First-principles data

Fe2Ge3 in P-4c2 by DFT-HSE06 (remark: HSE06's gap comes out well under the semilocal one, so its electrons may have settled in another state) -> theoretical band gap 0.15 eV
Y2Cu4Ga3Al in P-4m2 by DFT-r2SCAN (remark: metallic, and in good metals electrons carry most of the heat) -> Pugh's ductility index (B/G) 2.47, P-wave velocity V$_P$ 4.95 km s⁻¹, S-wave velocity V$_S$ 2.54 km s⁻¹, mean acoustic wave velocity 2.84 km s⁻¹, θ$_D$ 330 K, glass limit of κ$_{lat}$ 0.85 W/(m K)
RuMnNb$_2$ in P4/mmm by DFT-r2SCAN -> volume per atom 15.0 Å³/atom
FeAgRb$_2$Cl$_6$ in Fm$\bar{3}$m by r2SCAN+U+rVV10 -> V$_{zz}$(Fe) 0.089 ×10²¹ V/m², η of the EFG at Fe 0.00, V$_{zz}$(Cl) 14.1 ×10²¹ V/m², η of the EFG at Cl 0.00, Cl quadrupolar coupling constant C$_Q$ (absolute value) 27.8 MHz, highest ν$_{NQR}$(Cl) 13.9 MHz
C$_{12}$H$_{14}$ClN$_5$O$_2$S in P$\bar{1}$ by r2SCAN+rVV10 shifted to the HSE06 gap -> threshold energy for direct absorption of 1 per micrometer 4.56 eV, theoretical excess of the optical onset over the energy gap 0.10 eV, threshold energy for direct absorption of 10 per micrometer 4.85 eV, α$_{dir}$(589 nm) 0.00 per μm, ideal solar conversion efficiency of a 0.5 micron thick PV cell without phonon-assisted absorption 0.0 %
CaNi5Ge3 in P4/mbm by DFT-r2SCAN -> V$_{zz}$(Ca) -1.24 ×10²¹ V/m², η of the EFG at Ca 0.14, Ca quadrupolar coupling constant C$_Q$ (absolute value) 1.22 MHz, highest ν$_{NQR}$(Ca) 0.261 MHz
MnVSbO6 in Pbcn by r2SCAN+U -> hydrostatic pressure coefficient of the energy gap -47.7 meV/GPa, theoretical volumetric deformation potential of the energy gap 7.07 eV, theoretical hydrostatic deformation potential of the lowest direct gap (dE/d ln V) 7.83 eV, log-log slope of magnetic moment versus volume -0.18, B 148 GPa
InTi$_2$N in R$\bar{3}$m by DFT-r2SCAN -> G-modulus 81.5 GPa, tensile modulus 206 GPa, lateral contraction ratio ν 0.26, mass per unit volume 6.50 g/cm³, B 142 GPa, universal anisotropy index A^U 0.46 [experimental value: InTi2N (P63/mmc): density = 6.54 g/cm³ (theoretical density from lattice parameters)]
AlZn$_{11}$Sr in C2/m by DFT-r2SCAN -> second-order elastic constant C$_{11}$ 131 GPa, second-order elastic constant C$_{12}$ 44.8 GPa, second-order elastic constant C$_{13}$ 46.2 GPa, second-order elastic constant C$_{22}$ 139 GPa, second-order elastic constant C$_{23}$ 47.7 GPa, second-order elastic constant C$_{33}$ 140 GPa
In$_3$AsTeSe$_2$ in Cm by r2SCAN+rVV10 -> m*$_{DOS}$ (electrons) 0.11 m_0, effective density of states in the conduction band at room temperature 9.5e+17 cm^-3, splitting between the lowest and second-lowest conduction bands 0.85 eV, effective mass of holes 0.75 m_0, m$_{dh}$* 2.5 m_0, effective valence band density of states (300 K) 9.8e+19 cm^-3
Pd$_2$Ni$_2$TiZrHfAs$_4$ in Pm by DFT-r2SCAN -> average Bader volume of Hf 13.3 Å³, average Bader volume of Zr 14.1 Å³, average Bader volume of Ti 10.6 Å³, average Bader volume of Ni 12.6 Å³, average Bader volume of Pd 18.4 Å³, average Bader volume of As 20.8 Å³
Tc$_2$O$_5$F$_4$ in P2$_1$/c by r2SCAN+SOC -> energy separation of the spin-split valence bands 0.00 meV, valence-band spin-splitting coefficient α 0.00 eV Å, spin-splitting energy ΔE (CB) 0.00 meV, CB spin-splitting coefficient α 0.00 eV Å